Simulation summary

According to DFT-r2SCAN, orthorhombic AgAuSn8 [C222, No. 21] (remark: doubtful: it includes the strain energy of another functional's geometry) has a formation energy of 0.10 eV per atom. According to PBE+U, triclinic BiNiO5Ti [P-1, No. 2] has a lattice constant a of 5.210 Å, a lattice constant b of 6.982 Å and a lattice constant c of 7.082 Å.